Computed values

| Crystal | Space group | System | Method | Remark | Surface energy γ [J/m²] |
|---|---|---|---|---|---|
| PtAgBi2 | P-3m1 | (10-10) surface, 11.5 Å film | HSE12 | doubtful: it includes the strain energy of another functional's geometry | 0.62 |
| Ga6 La1(101) surface | P4/nbm, tetragonal | 11.8 Å thick layer | HSE06 | doubtful: it includes the strain energy of another functional's geometry | 0.98 |
| Al4 Cu1 Ni2(112̄0) surface | R3m, rhombohedral | 5.5 Å thick layer | LDA | doubtful: it includes the strain energy of another functional's geometry | 1.64 |
| Bi1 N1 Pr2(100) surface | P4/nmm, tetragonal | 4.6 Å thick layer | r²SCAN | - | 0.64 |
| Li1 N3(112̄0) surface | R3̄m, rhombohedral | 9.7 Å thick layer | r²SCAN | - | 0.22 |
| MnP-type NiSi(001) surface | Pnma, orthorhombic | 8.3 Å thick layer | PBEsol | - | 2.11 |
| TiW2Mn | F-43m | (110) surface, 4.3 Å film | PBEsol | - | 2.97 |
| As2 Au1 Ti6(101̄0) surface | P6̄2m, hexagonal | 6.1 Å thick layer | PET-MAD-S 1.6 (machine-learned potential) | - | 1.91 |
| β-Ni₂P₂O₇(110) surface | - | 9.9 Å thick layer | PBEsol | not the ground state | 0.47 |
| Cu2 Ir1 Mg4(0001) surface | R3̄m, rhombohedral | 21.1 Å thick layer | r²SCAN | - | 0.90 |
| N3 Sc2 Zr1(101̄0) surface | P3̄m1, trigonal | 11.0 Å thick layer | r2SCAN+SOC | doubtful: it includes the strain energy of another functional's geometry | 2.84 |
| Cu1 La1 O3(010) surface | Ama2, orthorhombic | 6.3 Å thick layer | MACE-MPA-0 (machine-learned potential) | - | 0.96 |
| Au1 Cu1 Pd4(110) surface | P4/mmm, tetragonal | 11.7 Å thick layer | EAM (force field) | - | 1.51 |
| Co1 Rh4(112̄0) surface | R3̄m, rhombohedral | 7.9 Å thick layer | PBEsol | - | 2.78 |
| Ir1 Ta1 Ti2(110) surface | P4/mmm, tetragonal | 6.5 Å thick layer | r²SCAN | - | 2.39 |
| Ga1 In3 P1 Sb3(010) surface | Cm, monoclinic | 8.8 Å thick layer | HSE06 | doubtful: it includes the strain energy of another functional's geometry | 0.45 |